First-principles data

Mo4 Ni1 P1 (P4/mcc) was studied in PBE, where its largest atomic spin magnetic moment equals 0.220 μ_B. Within LDA, Co3 Fe1 S8 (R-3) (-1% biaxial strain in the (0001) plane) is found to have a computed band gap E_g of 0.00 eV. Within PBE, Al2 C4 Ta3 Ti3 (P-3m1) is found to have an enthalpy of formation of -0.72 eV per atom. As1 P1 (Cmc21) was studied in rev-vdW-DF2, where its atomic volume equals 21.0 A^3/atom. Within SevenNet-0 (machine-learned potential), N8 Sn3 Zr3 (R-3m) is found to have a G_H of 66.92 GPa, a Hill-averaged Young's modulus of 179.3 GPa, an elastic stiffness constant C11 of 274.7 GPa, an elastic stiffness constant C12 of 135.3 GPa, an elastic stiffness constant C13 of 141.0 GPa and an elastic stiffness constant C33 of 292.2 GPa. TiSiC2 (P3m1) was studied in PBEsol, where its B_0 equals 190 GPa. As6 Mn4 Sr1 (P-1) was studied in PBE, where its computed E_CBM − E_VBM over the mesh k-points only (may exceed the true E_g, taken as 0 if below 0.1 eV) equals 0.00 eV. wurtzite Si0.5Ge0.5 (P63mc) was studied in PBEsol, where its atomic volume equals 21.8 A^3/atom. Within PBE+D3(BJ), Se1 Ta1 Te1 (P3m1) is found to have an atomic volume of 23.2 A^3/atom. As1 Br1 Cu2 (R3m) was studied in LDA, where its enthalpy of formation equals -0.06 eV per atom. Within HSE06, CsRbSr2I6 (P4/mmm) is found to have a computed band gap E_g of 4.50 eV. Co1 Ni1 Ru1 (P3m1) (+3% biaxial strain in the (0001) plane) was studied in PBEsol, where its length of lattice vector a equals 2.634 angstrom, its c-axis lattice parameter equals 6.009 angstrom, its mass density equals 10.06 g/cm³, its mean nearest-neighbour distance equals 2.482 angstrom, its shortest Co–neighbor distance in the first coordination shell equals 2.468 angstrom and its maximum first-shell bond length around cobalt equals 2.634 angstrom. Al2 Ga1 In1 N4 (I-4) was studied in PBE, where its length of lattice vector a equals 4.606 angstrom, its c-axis lattice parameter equals 9.126 angstrom, its mass density equals 5.051 g/cm³ and its mean nearest-neighbour distance equals 1.949 angstrom. Within PET-OMat-S (machine-learned potential), Ge1 Mo1 Ni1 Si1 (P21/m) is found to have a G_H of 62.46 GPa and a Hill-averaged Young's modulus of 165.2 GPa. Within r2SCAN, Al1 In5 N6 (P31m) is found to have a polycrystalline shear wave velocity of 3.181 km/s and a θ_D from the mean sound velocity of 433.6 K. Within LDA, Ge1 O8 Si2 Sn1 (P-1) (remark: doubtful: it includes the strain energy of another functional's geometry) is found to have an enthalpy of formation of -2.48 eV per atom.